Calculated properties

At the r²SCAN level, Y$_{5}$In$_{2}$Ge$_{2}$ (Cmce, #64) shows a reflectance (450 nm) of 41 %, a reflectance (550 nm) of 45 %, a reflectance (633 nm) of 48 % and a reflectance (650 nm) of 48 %.
At the r²SCAN level, MgPd4Ag3 (I4/mmm) shows a reflectance (450 nm) of 53 %, a reflectance (550 nm) of 56 %, a reflectance (633 nm) of 59 % and a reflectance (650 nm) of 59 %.
At the r²SCAN level, YPt$_{2}$Si$_{2}$ (P4/nmm, #129) shows a reflectance (450 nm) of 36 %, a reflectance (550 nm) of 42 %, a reflectance (633 nm) of 46 % and a reflectance (650 nm) of 49 %.
According to r²SCAN, LaMg$_{3}$Co (P2$_{1}$/m, #11) has a reflectance (450 nm) of 61 %, a reflectance (550 nm) of 62 %, a reflectance (633 nm) of 63 % and a reflectance (650 nm) of 63 %.